{"formula": "(110)-stacked superlattice of perovskite-structured BaTiO3 and BaZrO3", "case": "3 and 1 cation planes in turn, stress-free, space group Pmm2, pseudocubic axes a ≤ b", "xc": "PBEsol on r2SCAN+rVV10 geometries", "remark": "not checked against measurements", "mean Z*aa(Zr) [e]": 6.82, "bb component of the Born effective charge tensor averaged over Zr sites [e]": 6.82, "Born effective charge along c averaged over all Zr ions [e]": 6.13, "mean Z*aa(O) [e]": -3.13, "bb component of the Born effective charge tensor averaged over O sites [e]": -3.13, "Born effective charge along c averaged over all O ions [e]": -2.74}